| Formula | Case | Theory | Remark | Mean Born effective charge of O along a [e] | Mean Born effective charge of O along b [e] | Mean Born effective charge of O along c [e] |
|---|---|---|---|---|---|---|
| rocksalt CaO with 4 Ca replaced by Zn in a supercell of 16 formula units | one SQS supercell relaxed to zero stress, P1 symmetry, pseudocubic a ≤ b ≤ c | PBEsol on r2SCAN+rVV10 geometries | not checked against measurements; functionals give different space groups | -2.39 | -2.39 | -2.36 |
| perovskite BaTiO3 with 4 K for Ba and 4 Nb for Ti in 8 formula units | one quasi-random cell, stress-free, space group Cc, pseudocubic axes a ≤ b ≤ c | PBEsol on r2SCAN+rVV10 geometries | not checked against measurements | -3.08 | -3.05 | -3.05 |